DFT results

compound & symmetry & case & functional & remark & result \\
\hline
BSeF & R3m, #160 & - & r2SCAN+D3(BJ) & doubtful: two programs disagree under rev-vdW-DF2 & cell parameter along the c axis 15.29 Å \\
In3Al2P2As3 & R3m & - & B3LYP & - & frequency of the lowest Γ-point optical mode (negative values denote imaginary frequencies) 40.01 cm-1 \\
Cd$_{2}$Hg$_{2}$ZnTe$_{5}$ & R3m, #160 & - & DFT (PBEsol) & - & frequency of the lowest Γ-point optical mode (negative values denote imaginary frequencies) 18.32 cm-1 \\
Mo$_{2}$SnS$_{2}$Se$_{4}$ & P3m1, #156 & - & rVV10 & - & calculated energy gap 0.00 eV \\
Nb2Cu3 & Immm & on the lattice of Nb2Pd3 & r2SCAN meta-GGA & - & mean nearest-neighbor separation 2.765 Å; Cu-site bond length averaged over the 12 nearest neighbours 2.816 Å \\
ZnSnS$_{2}$ & Pmc2$_{1}$, #26 & - & DFT-LDA & - & density of electronic states g(E) within roughly 0.4 eV on either side of the Fermi level 0.034 states/eV per atom \\
BaCoIrO$_{6}$ & P312, #149 & - & r2SCAN meta-GGA & - & frequency of the highest optical mode at Γ in the computed cell 731.6 cm-1; BaIr$_{2}$O$_{6}$–BaCo$_{2}$O$_{6}$ mixing energy (P-31m endmembers as reference) -57.73 meV atom⁻¹ \\
Pb$_{4}$Ir$_{2}$Pt$_{2}$C$_{3}$N & Fmmm, #69 & - & HSE06 hybrid DFT & without LO-TO splitting & highest optical phonon frequency at Γ 974 cm-1 \\